Relaxed structures from a DFT study of the gas-phase ligand exchange SiH(OCH3)3 + AlH3 → SiH2(OCH3)2 + AlH2(CH3O)

They can include metastable forms and fragments. Learned potentials proposed many of the starting structures.

The products' complex (1 Al, 3 C, 13 H, 3 O and 1 Si atoms, singlet), relaxed in ωB97X-D3(BJ):
21
pbc="F F F"
C 1.385 1.667 -1.209
H 1.902 2.549 -0.805
H 2.109 0.972 -1.652
H 0.663 1.973 -1.975
O 0.699 1.029 -0.123
Si -0.336 -0.383 -0.228
H -1.818 -0.244 -0.237
O -0.425 0.142 1.659
C -0.945 -0.768 2.604
H -1.165 -0.247 3.548
H -1.884 -1.198 2.217
H -0.232 -1.586 2.797
O -0.051 -0.516 -1.886
C -0.695 -1.565 -2.57
H -0.428 -1.515 -3.638
H -0.386 -2.555 -2.184
H -1.796 -1.494 -2.486
Al 0.791 1.464 1.687
H 2.19 1.041 2.311
H 0.21 -1.688 0.238
H 0.212 2.923 1.932

The reactants' complex (1 Al, 3 C, 13 H, 3 O and 1 Si atoms, singlet), relaxed in ωB97X-D3(BJ):
21
pbc="F F F"
C 1.12 -0.804 -2.263
H 0.093 -1.189 -2.355
H 1.756 -1.579 -1.804
H 1.511 -0.574 -3.265
O 1.126 0.398 -1.502
Si 1.094 0.503 0.107
H 2.383 0.217 0.76
O 0.614 1.959 0.597
C -0.537 2.671 0.141
H -1.45 2.253 0.593
H -0.426 3.721 0.449
H -0.624 2.616 -0.955
O 0.058 -0.716 0.676
C 0.266 -1.284 1.987
H 1.344 -1.394 2.174
H -0.191 -0.636 2.747
H -0.216 -2.271 2
Al -1.787 -0.952 0.039
H -1.758 0.044 -1.21
H -1.79 -2.526 -0.255
H -2.587 -0.454 1.336
